DFT results

At the r2SCAN on HSE06 geometries level, As on Ga's site next to Be on Ga's site in zinc-blende GaAs (F-43m) (charge 0, spin 1/2, about Cs symmetry, nucleus: As with 3 Ga at 2.46 to 2.47 Å and 1 As at 2.58 Å, with the most spin) (remark: the isotropic part lacks core polarization; in a test radical the isotropic part was over 25% off the all-electron value) shows a ⁷⁵As isotropic hfcc of 247 MHz and a ⁷⁵As dipolar hyperfine coupling A_dip (A∥ = A_iso + 2A_dip) of 67.6 MHz.